Calculated properties

HSE06 ΔSCF on r2SCAN+rVV10 geometries run on bare β-Si3N4(0001), surface N atom (bonded to 2 Si, and to C of the adsorbate; 0.2 Å below the adsorbate-free surface's top heavy atom) beside reacted octafluorocyclobutane (split into C4F5 (on N and Si) and 3 × F (on Si)), coverage 0.67 per nm² (remark: its lab check passed, but had no case like this; the surface is metastable, as it has a lower form; other products may be lower) finished: N 1s core-level binding energy (CLBE, from the surface's pre-adsorption vacuum level, aligned to one measured peak) = 404.22 eV, N 1s core-level shift with respect to the substrate line = 1.56 eV
LAK on r2SCAN geometries run on underdense amorphous InGaZnO4 of density 4.75 g/cm³, Zn atom (bonded to 4 O; 3.20 Å from the defect) at two interstitial H from a split H2 (charge 0; as one H on metal and a hydroxyl; the metals nearest to either H are Zn at 1.9 Å, In at 1.9 Å, Ga at 2.4 Å, In at 2.5 Å and Zn at 3.2 Å) (remark: such values missed their lab check; a learned potential made the glass) finished: ⁶⁷Zn NMR quadrupolar coupling parameter C_Q = 34.7 MHz
r2SCAN ΔSCF on r2SCAN+rVV10 geometries run on non-crystalline HfO2 carrying 6.7 OH per nm² of surface, C atom (bonded to 3 H and N; one of 8 alike) of intact adsorbed Zr(NMe2)4, coverage 0.84 per nm² (remark: not checked against measurements; one small patch, and a learned potential made the glass; at best metastable, as a reacted form is lower; a bond of the surface opens) finished: shift in C 1s binding energy from C bonded to 3 H and N in gas-phase Zr(NMe2)4 (mean over 8 atoms) = -0.56 eV, initial-state part of the C 1s shift (relative to C bonded to 3 H and N in gaseous Zr(NMe2)4, a mean over 8 such atoms) = 0.19 eV, core-hole screening (final-state) term of the C 1s binding energy shift w.r.t. C with 3 H and one N neighbors in gas-phase TDMAZ, a mean over 8 such atoms = -0.75 eV
rev-vdW-DF2 run on outward diffusion of N at the Ru(10-11) surface, the most weakly bound atom of an adsorbed layer of 10.6 N atoms/nm² (7 per cell), with the others left on the surface, from its most stable site 2.15 to 4.3 Å deep to that up to 2.15 Å deep (remark: not checked against measurements) finished: overall activation energy (no ZPE) = 0.73 eV, zero-point vibrational energy (ZPVE) correction to the barrier height = 0 eV, pre-exponential factor at 300 °C = 5.8e+12 s⁻¹